Simulation summary

With MACE-MPA-0 (machine-learned potential), we obtain for Y3NiAg2 in P4/mmm an elastic stiffness constant C44 of 25.49 GPa, a ν_VRH of 0.322, a longitudinal sound speed in the polycrystalline material of 3.951 km s⁻¹, an aggregate shear-wave velocity V_S of 2.025 km s⁻¹ and an elastic-constant Debye temperature T_D of 238.3 K. Calculations on AcCuTeO6 in P312 with mBEEF yield a volume of 13.9 Å³/atom. With PET-OMat-S (machine-learned potential), we obtain for MgTiPt₆ intermetallic in P4/mmm, no. 123 a wavenumber of the lowest-lying optical phonon at the Brillouin zone centre (negative if imaginary) of 85.06 cm-1. With PBEsol+DMFT, we obtain for Nb₃Cr₈Zn intermetallic in P3m1, no. 156 a largest persistent d-electron local moment in the paramagnet of 0.226 μB, a maximum instantaneous local moment of a d shell of 1.994 μB and an effective mass enhancement of 1.248. Calculations on GeCSn₆ in Cmm2, no. 35 with HSE06 (remark: doubtful: it includes the strain energy of another functional's geometry) yield a formation energy of 0.54 eV/atom. Calculations on CoPd₄Zn intermetallic in P4/mmm, no. 123 (P = 3 GPa) with GGA-PBEsol yield a volume of 13.4 Å³/atom. With GGA-PBEsol, we obtain for ordered Hg₀.₂₅Cd₀.₇₅S₀.₅Se₀.₅ in R3m, no. 160 a formation energy of -0.49 eV/atom. With rVV10, we obtain for C₁₁H₂₄Cl₆Ga₂Te₂ in P1̄, no. 2 a m_e* of 1.80 m₀. With LDA, we obtain for InB₆As₃Sb₄ in R3m, no. 160 a DOS near E_F (about ±0.4 eV) of 0.164 states/eV per atom. Calculations on AcLaTl2Te3Se in C2/m (-0.5% biaxial strain in the (001) plane) with PET-OMat-S (machine-learned potential) yield a volume of 38.4 Å³/atom. Calculations on Cu₃CoPt₂Ni₂ intermetallic in Pmmm, no. 47 with PET-OMat-S (machine-learned potential) yield a Voigt–Reuss–Hill shear modulus of 67.79 GPa, an aggregate Young's modulus Y (VRH) of 180.7 GPa, a ν_VRH of 0.333, a longitudinal sound speed in the polycrystalline material of 4.636 km s⁻¹, an aggregate shear-wave velocity V_S of 2.322 km s⁻¹ and an elastic-constant Debye temperature T_D of 334.1 K. Calculations on Zr₃S₂Se₂Te₂ in P3̄m1, no. 164 ((0001) biaxial strain, ε = -2%) with BEEF-vdW yield a DOS near E_F (about ±0.2 eV) of 0.262 states/eV per atom, a ΔE vs. the undeformed cell of 8.329 meV atom⁻¹ and an average in-plane stress (tensile positive) of -2.364 GPa. Calculations on FeCoNi₂ intermetallic in I4/mmm, no. 139 ((001) biaxial strain, ε = -2.4%) with optPBE-vdW yield a magnetization M of 1.37 μ_B/atom. Calculations on SnPb₂STeSe in Cm, no. 8 with HSE06 yield a computed band gap of 0.43 eV. With vdW-DF3-opt1, we obtain for Zn2HgP6F6 in C2/m a formation energy of -1.18 eV/atom. Calculations on Au₆Mn₅ intermetallic in Immm, no. 71 (P = 8 GPa) with GGA-PBEsol yield a cell length a of 4.251 Å, a cell parameter along the b axis of 6.317 Å, a lattice constant c of 12.44 Å, a ρ_calc of 14.48 g/cm³, a mean distance to the closest neighbouring atom of 2.613 Å and a minimum first-shell coordination distance d_min of Au of 2.556 Å. With r2SCAN+rVV10, we obtain for ordered Ge₂ZnO₂Br₁.₅Cl₀.₅ in P1, no. 1 a volume of 18.4 Å³/atom. With GGA-PBEsol, we obtain for the yttrium gallium oxide YGaO₃ in Imma, no. 74 an elastic-constant Debye temperature T_D of 481.4 K. With GGA-PBEsol, we obtain for triclinic silver dimolybdate ((100) biaxial strain, ε = +1%) a ΔE vs. the undeformed cell of 0.591 meV atom⁻¹ and an average in-plane stress (tensile positive) of 0.613 GPa. Calculations on the tantalum vanadium boride TaVB₄ in Pmma, no. 51 with PBEsol+DMFT yield a largest persistent d-electron local moment in the paramagnet of 0.274 μB, a maximum instantaneous local moment of a d shell of 1.809 μB and an effective mass enhancement of 1.207. With r²SCAN, we obtain for NiZrGeAs in P4/nmm a volume of 16.1 Å³/atom. With GFN1-xTB (tight binding), we obtain for ordered Mo₀.₂₅W₀.₇₅S₂ in Imm2, no. 44 (uniaxially strained by -0.5% along [100]) a m_h* (harmonic average over directions) of 1.004 m₀. Calculations on the barium zinc lead silicide Ba₃Zn₂Pb₂Si₂ in Cm, no. 8 with BEEF-vdW yield a DOS near E_F (about ±0.2 eV) of 0.250 states/eV per atom. Calculations on the aluminum zirconium oxide Al₂ZrO₅ in Cmcm, no. 63 with SCAN+rVV10 yield a formation energy of -3.50 eV/atom. Calculations on IrCo₆Ni₅ intermetallic in Cmmm, no. 65 (uniaxially strained by +4.5% along [001]) with HISS (remark: doubtful: the run may have ended in a false, metastable or unconverged electronic or spin state) yield a magnetization M of 1.38 μ_B/atom. With LDA, we obtain for FeCrSe₂F₂ in Pm, no. 6 a magnetization M of 0.98 μ_B/atom. With HSE06, we obtain for the sodium cadmium fluoride NaCdF₃ in R3c, no. 161 (uniaxially strained by -1% along [112̄0]) a volume of 14.6 Å³/atom. With r2SCAN+D3(BJ), we obtain for In₂Bi₂Sb₂S₉ in C2/m, no. 12 a computed smallest valence-to-conduction band gap at the same k-point of 0.886 eV. Calculations on β-tin (uniaxially strained by -1.2% along [001]) with SCAN yield a computed band gap of 0.00 eV. Experimentally, unstrained Sn (I41/amd) has a band gap of 0 eV (a metal, no gap). Calculations on Ta₂Co₉Ni intermetallic in P4/mmm, no. 123 with r²SCAN yield a magnetization M of 0.88 μ_B/atom. Calculations on TiNb₂Mo intermetallic in Immm, no. 71 with MACE-MPA-0 (machine-learned potential) yield a formation energy of -0.06 eV/atom. Calculations on the magnesium molybdenum oxide Mg₂MoO₅ in Cmcm, no. 63 with r²SCAN yield a volume of 11.8 Å³/atom.